We ran r2SCAN on V4MoS8 in P63/mmc and found that its rms displacement along one axis at 298 K (V) is 0.064 Å, its rms displacement along one axis at 298 K (Mo) is 0.066 Å and its rms displacement along one axis at 298 K (S) is 0.071 Å. We ran r2SCAN+rVV10 on Mn(SeO₄)₂ in No. 12 and found that its rms displacement along one axis at 298 K (Mn) is 0.115 Å, its rms displacement along one axis at 298 K (Se) is 0.115 Å and its rms displacement along one axis at 298 K (O) is 0.142 Å. When Cu₂HgSiSe₂S₂ in No. 5 is calculated with r2SCAN, the rms displacement along one axis at 298 K (Cu) is 0.133 Å, the rms displacement along one axis at 298 K (Hg) is 0.145 Å, the rms displacement along one axis at 298 K (Si) is 0.088 Å, the rms displacement along one axis at 298 K (Se) is 0.100 Å and the rms displacement along one axis at 298 K (S) is 0.100 Å. We ran r2SCAN+rVV10 on Nb₃SeI₃Br₄ in No. 156 and found that its rms displacement along one axis at 298 K (Nb) is 0.089 Å, its rms displacement along one axis at 298 K (Se) is 0.095 Å, its rms displacement along one axis at 298 K (I) is 0.106 Å and its rms displacement along one axis at 298 K (Br) is 0.111 Å. When Al₅As₂PSe₃ in No. 25 is calculated with r2SCAN, the rms displacement along one axis at 298 K (Al) is 0.095 Å, the rms displacement along one axis at 298 K (As) is 0.088 Å, the rms displacement along one axis at 298 K (P) is 0.087 Å and the rms displacement along one axis at 298 K (Se) is 0.103 Å. When kieserite (MgSO₄·H₂O) is calculated with r2SCAN, the rms displacement along one axis at 298 K (Mg) is 0.087 Å, the rms displacement along one axis at 298 K (H) is 0.161 Å, the rms displacement along one axis at 298 K (S) is 0.079 Å and the rms displacement along one axis at 298 K (O) is 0.105 Å. We ran r2SCAN+rVV10 on CdGa₄Sb₄S in No. 160 and found that its rms displacement along one axis at 298 K (Cd) is 0.129 Å, its rms displacement along one axis at 298 K (Ga) is 0.112 Å, its rms displacement along one axis at 298 K (Sb) is 0.105 Å and its rms displacement along one axis at 298 K (S) is 0.110 Å. We ran r2SCAN on CdGa₄As₄S in No. 160 and found that its rms displacement along one axis at 298 K (Cd) is 0.121 Å, its rms displacement along one axis at 298 K (Ga) is 0.096 Å, its rms displacement along one axis at 298 K (As) is 0.090 Å and its rms displacement along one axis at 298 K (S) is 0.104 Å. When CoFeTa₄O₁₂ in No. 65 is calculated with r2SCAN+U, the rms displacement along one axis at 298 K (Co) is 0.072 Å, the rms displacement along one axis at 298 K (Fe) is 0.073 Å, the rms displacement along one axis at 298 K (Ta) is 0.072 Å and the rms displacement along one axis at 298 K (O) is 0.076 Å. When orthorhombic copper germanium selenide is calculated with r2SCAN, the rms displacement along one axis at 298 K (Cu) is 0.127 Å, the rms displacement along one axis at 298 K (Ge) is 0.095 Å and the rms displacement along one axis at 298 K (Se) is 0.099 Å. When CaBr2·6H2O in P321 is calculated with r2SCAN+rVV10, the rms displacement along one axis at 298 K (Ca) is 0.117 Å, the rms displacement along one axis at 298 K (O) is 0.146 Å, the rms displacement along one axis at 298 K (H) is 0.209 Å and the rms displacement along one axis at 298 K (Br) is 0.143 Å. When Y₃O₂(SeO₃)₂Cl in No. 62 is calculated with r2SCAN, the rms displacement along one axis at 298 K (Y) is 0.080 Å, the rms displacement along one axis at 298 K (Se) is 0.088 Å, the rms displacement along one axis at 298 K (Cl) is 0.107 Å and the rms displacement along one axis at 298 K (O) is 0.104 Å. We ran r2SCAN on ε-zinc(II) hydroxide and found that its rms displacement along one axis at 298 K (Zn) is 0.111 Å, its rms displacement along one axis at 298 K (O) is 0.116 Å and its rms displacement along one axis at 298 K (H) is 0.157 Å. We ran r2SCAN+rVV10 on ZnIn₂Te₃S in No. 1 and found that its rms displacement along one axis at 298 K (Zn) is 0.130 Å, its rms displacement along one axis at 298 K (In) is 0.124 Å, its rms displacement along one axis at 298 K (Te) is 0.118 Å and its rms displacement along one axis at 298 K (S) is 0.120 Å. When C₄H₄O₄N₂ in No. 14 is calculated with r2SCAN+rVV10, the rms displacement along one axis at 298 K (C) is 0.156 Å, the rms displacement along one axis at 298 K (H) is 0.216 Å, the rms displacement along one axis at 298 K (O) is 0.215 Å and the rms displacement along one axis at 298 K (N) is 0.172 Å. When TlCd(NO₂)₃ in No. 146 is calculated with r2SCAN, the rms displacement along one axis at 298 K (Tl) is 0.181 Å, the rms displacement along one axis at 298 K (Cd) is 0.113 Å, the rms displacement along one axis at 298 K (N) is 0.132 Å and the rms displacement along one axis at 298 K (O) is 0.161 Å. When AgMgGaTe3 in Cm is calculated with r2SCAN+rVV10, the rms displacement along one axis at 298 K (Ag) is 0.179 Å, the rms displacement along one axis at 298 K (Mg) is 0.145 Å, the rms displacement along one axis at 298 K (Ga) is 0.127 Å and the rms displacement along one axis at 298 K (Te) is 0.131 Å. We ran r2SCAN+rVV10 on stannous thiocyanate in No. 2 and found that its rms displacement along one axis at 298 K (Sn) is 0.170 Å, its rms displacement along one axis at 298 K (C) is 0.159 Å, its rms displacement along one axis at 298 K (N) is 0.198 Å and its rms displacement along one axis at 298 K (S) is 0.180 Å. When YBiTe₃ in No. 160 is calculated with r2SCAN+rVV10, the rms displacement along one axis at 298 K (Y) is 0.099 Å, the rms displacement along one axis at 298 K (Bi) is 0.116 Å and the rms displacement along one axis at 298 K (Te) is 0.104 Å. We ran r2SCAN on BeGeAsP in No. 24 and found that its rms displacement along one axis at 298 K (Be) is 0.088 Å, its rms displacement along one axis at 298 K (Ge) is 0.075 Å, its rms displacement along one axis at 298 K (As) is 0.074 Å and its rms displacement along one axis at 298 K (P) is 0.075 Å. We ran r2SCAN+rVV10 on HfP₂S₆ in No. 146 and found that its rms displacement along one axis at 298 K (Hf) is 0.099 Å, its rms displacement along one axis at 298 K (P) is 0.096 Å and its rms displacement along one axis at 298 K (S) is 0.114 Å. When Cu₂ZnHfS₄ in No. 121 is calculated with r2SCAN, the rms displacement along one axis at 298 K (Cu) is 0.140 Å, the rms displacement along one axis at 298 K (Zn) is 0.120 Å, the rms displacement along one axis at 298 K (Hf) is 0.099 Å and the rms displacement along one axis at 298 K (S) is 0.108 Å. When LiTaTeO₆ in No. 146 is calculated with r2SCAN, the rms displacement along one axis at 298 K (Li) is 0.119 Å, the rms displacement along one axis at 298 K (Ta) is 0.052 Å, the rms displacement along one axis at 298 K (Te) is 0.049 Å and the rms displacement along one axis at 298 K (O) is 0.075 Å.